CaCu3O4 [Pm-3n] by LAK (remark: doubtful: it includes the strain energy of another functional's geometry) -> formation enthalpy -1.5 eV atom⁻¹
AlCoNbRu [Pmmm] by BEEF-vdW (remark: doubtful: it includes the strain energy of another functional's geometry) -> formation enthalpy -0.4 eV atom⁻¹
CsCl-type BiTh by r²SCAN+SOC -> formation enthalpy -0.6 eV atom⁻¹
AgCSc₂Sn [P4/mmm] by HSE (remark: doubtful: it includes the strain energy of another functional's geometry) -> formation enthalpy -0.4 eV atom⁻¹
As₈O₈STe₃ [P4/mmm] by HSE (remark: doubtful: it includes the strain energy of another functional's geometry) -> formation enthalpy -0.3 eV atom⁻¹
AlGaIr₄Mn₂ [P4/mmm] by rVV10 -> formation enthalpy -0.4 eV atom⁻¹
Mg2TiHg [P4/mmm] by GGA-PBEsol -> formation enthalpy -0.1 eV atom⁻¹
C₁₆H₁₁BrO [P1] by TM (remark: doubtful: it includes the strain energy of another functional's geometry) -> formation enthalpy -0.1 eV atom⁻¹
BaO₆PbSn₂ [P4/mmm] by DFT-LDA (remark: doubtful: it includes the strain energy of another functional's geometry) -> formation enthalpy -2.2 eV atom⁻¹
Sn5Pb4Si3 [P3m1] by PET-OMat-S (machine-learned potential) -> formation enthalpy 0.3 eV atom⁻¹
Ag₇Al₂ [P3̄m1] by r²SCAN -> formation enthalpy 0.0 eV atom⁻¹
CoAl2 [Fm-3m] by SCAN -> formation enthalpy -0.3 eV atom⁻¹